In2O3 in the amorphous state, O atom (bonded to 4 In; 3.03 Å from the defect) at an O vacancy (charge 0; the missing O was bonded to 3 In; nearest metals In at 1.5 Å, In at 1.8 Å, In at 3.0 Å, In at 3.6 Å and In at 3.7 Å) by HSE06 on r2SCAN geometries (remark: such values missed their lab check; a learned potential made the glass) => ¹⁷O NMR quadrupolar coupling parameter C_Q 2.20 MHz
gas-phase reaction TaCl4(NEtMe) → TaCl4(NHMe) + C2H4 by ωB97M-V//PBE0-D3(BJ) (remark: not checked against measurements) => enthalpy of activation at 298 K (one step) 262.2 kJ/mol, Gibbs free energy of activation at 298 K and 1 bar (one step) 259 kJ/mol, Gibbs free energy of activation at 500 K and 1 bar (one step) 257 kJ/mol, Gibbs free energy of activation at 700 K and 1 bar (one step) 254 kJ/mol
perovskite-phase BaZrO3, film orientation: (001), biaxial strain: -1%, SG: I4/mcm, axes: pseudocubic, a ≤ b by DFT (PBEsol) (remark: the same calculation in PBEsol on the r2SCAN+rVV10 structure missed its lab check) => aa component of the electronic dielectric tensor 4.93, electronic dielectric constant ε_∞ along b 4.93, optical-frequency dielectric constant for E ∥ c 4.99
gas-phase reaction HMe-amd → CH3NCCH2 + CH3NH2, HMe-amd: N,N'-dimethylacetamidine by PBE0-D3(BJ) (remark: not checked against measurements) => molar reaction enthalpy at 298 K 158.6 kJ/mol, ΔS at 298 K and 1 bar 169 J/(mol K)
vacuum-separated HfO2 (112) slab containing 8 cation planes and constructed from the tetragonal structure (space group P42/nmc), indices w.r.t. 3.6×3.6×5.2 Å cell, O swapped for 2 F on both sides, 1× per side per 36 Å² by r2SCAN+rVV10 (remark: not checked against measurements; it may have no barrier to the lower form; only metastable) => mean bond length in cation plane 1 from each surface, averaged over both sides 2.062 Å, mean bond length in cation plane 2 from each surface, averaged over both sides 2.104 Å, mean bond length in cation plane 3 from each surface, averaged over both sides 2.141 Å, mean bond length in cation plane 4 from each surface, averaged over both sides 2.117 Å
Cl filling a single Ni vacancy 4.4 Å beneath the δ-Ni2Si(100) surface with Ni termination, indexed with b < a < c by RPBE on rescaled rev-vdW-DF2 geometries (remark: the same calculation in rev-vdW-DF2 missed its lab check on pure metals; the clean slab may be magnetic; metastable, as a structure with a displaced host atom lies lower) => E_sub (Cl from HCl(g) − ½ H2(g), Ni to FM bulk Ni) 5.42 eV
polar orthorhombic (Pca21) HfO2 with Sc on 6.25% of the cation sites and compensating vacancies on 1.56% of the O sites, (111) film at -1% biaxial strain, one quasi-random Hf30Sc2O63 cell, single domain, axis 1 the long one and 3 along the polarization as counted from fluorite by r2SCAN+rVV10 (remark: not checked against measurements) => piezoelectric strain coefficient d33,f of a clamped thin film, normal to the film plane -1.80 pm/V
gas-phase reaction TiHI3 → TiI2 + HI by ωB97M(2)//PBE0-D3(BJ) (remark: not checked against measurements) => enthalpy change of the reaction at 298 K 210.1 kJ/mol